Calculated properties

We ran GGA-PBEsol on NbV3Mo2Si2 (#25) (ε_[010] = +0.5%, uniaxial) and found that its density of states within about 0.2 eV of the Fermi energy is 0.683 states/eV per atom, its strain energy is 0.423 meV per atom and its uniaxial stress (tension positive) is 1.825 GPa. When GeSi6C (#38) (ε_[001] = +0.75%, uniaxial) is calculated with r²SCAN, the density of states within about 0.2 eV of the Fermi energy is 0.062 states/eV per atom, the strain energy is 0.440 meV per atom and the uniaxial stress (tension positive) is 1.097 GPa. We ran MS-B86bl on Sr2Au3AlGe4 (P-4m2) (-0.8% uniaxial strain along [001]) and found that its density of states within about 0.2 eV of the Fermi energy is 0.290 states/eV per atom. When MnFe2Co4Pt2 (P3m1) (+2% biaxial strain in the (0001) plane, other dimensions held) is calculated with HISS (remark: doubtful: the cells may be in different spin or electronic states, so their differences needn't come from the stated change), the density of states within about 0.2 eV of the Fermi energy is 0.256 states/eV per atom, the DOS spin polarization near E_F is -14.47 % and the largest atomic spin magnetic moment is 3.948 Bohr magnetons. When Tl3GaAlSb5 (Imm2) (-0.8% biaxial strain in the (010) plane) is calculated with OFR2, the density of states within about 0.2 eV of the Fermi energy is 0.054 states/eV per atom. We ran DFT-LDA on Y2WMoSi2C (#8) (ε_[001] = -1%, uniaxial) and found that its density of states within about 0.2 eV of the Fermi energy is 0.278 states/eV per atom. We ran HISS on Al2TaC2 (#71) (external pressure of 3 GPa) and found that its density of states within about 0.2 eV of the Fermi energy is 0.214 states/eV per atom. We ran rVV10 on TiFe4Ir (#216) and found that its density of states within about 0.2 eV of the Fermi energy is 1.225 states/eV per atom, its DOS spin polarization near E_F is -22.95 %, its polycrystalline shear modulus in the Voigt-Reuss-Hill approximation is 98.37 GPa, its Young's modulus E in the Hill approximation is 252.5 GPa, its C11 is 291.9 GPa and its C12 is 145.4 GPa. We ran MVS on YSn2 (Cmcm) (-1.2% biaxial strain in the (001) plane) and found that its density of states within about 0.2 eV of the Fermi energy is 0.371 states/eV per atom. We ran DFT-LDA on CuSbS (#31) and found that its density of states within about 0.2 eV of the Fermi energy is 0.344 states/eV per atom. When PdIn2F5 (#123) is calculated with DFT-LDA, the density of states within about 0.2 eV of the Fermi energy is 0.067 states/eV per atom. We ran GGA-PBEsol on Ag2NiSn (#129) and found that its density of states within about 0.2 eV of the Fermi energy is 0.457 states/eV per atom, its polycrystalline shear modulus in the Voigt-Reuss-Hill approximation is 31.00 GPa, its Young's modulus E in the Hill approximation is 85.59 GPa, its C11 is 165.6 GPa, its C12 is 87.93 GPa and its C13 is 109.9 GPa. We ran HSE on MnFe2Pb3 (Cmmm) and found that its density of states within about 0.2 eV of the Fermi energy is 0.345 states/eV per atom, its DOS spin polarization near E_F is -11.97 %, its polycrystalline shear modulus in the Voigt-Reuss-Hill approximation is 29.73 GPa, its Young's modulus E in the Hill approximation is 75.78 GPa, its largest atomic spin magnetic moment is 4.146 Bohr magnetons and its VRH Poisson's ratio is 0.275. We ran GGA-PBEsol on BaIrPtO6 (P312) (+1% biaxial strain in the (0001) plane) and found that its density of states within about 0.2 eV of the Fermi energy is 0.718 states/eV per atom, its DOS spin polarization near E_F is 10.16 % and its largest atomic spin magnetic moment is 0.647 Bohr magnetons. We ran GGA-PBEsol on HfTa2CrC3 (#160) and found that its density of states within about 0.2 eV of the Fermi energy is 0.679 states/eV per atom, its DOS spin polarization near E_F is -0.83 % and its largest atomic spin magnetic moment is 0.247 Bohr magnetons. When Nb4TaC5 (#87) is calculated with revTPSS, the density of states within about 0.2 eV of the Fermi energy is 0.362 states/eV per atom.